mBEEF run on Pd6AlCd (P4/mmm) (remark: doubtful: the cell and its end members may not have kept one structure) finished: energy relative to the composition-weighted average of Pd3Cd and Pd3Al in their Pm-3m forms = 6.000 meV atom⁻¹